Compound, Functional, Remark, Activation barrier from the adsorbed reactant [eV]
the reaction CH2CH* → C2H2* + H* on Ru(10-11), RPBE//rev-vdW-DF2, -, 0.19
step with initial state cyclo[CCCCH(O)CHCH]* and final state CCHCHCH(O)CC* on Mo (321), RPBE//rev-vdW-DF2, "the barrier may be too low, as DFT didn't follow the whole path", 0.66
reaction (MeCp)* → cyclo[C(CH2)CHCHCHCH]* + H* on Al/Sc-terminated Al3Sc(111), rev-vdW-DF2, this method missed its lab check, 1.32
the reaction Mo(NH)Cl2* → MoCl2* + NH* on Mo/N-terminated β-Mo2N(001), optB88-vdW//rev-vdW-DF2, the same calculation in rev-vdW-DF2 missed its lab check, 0.95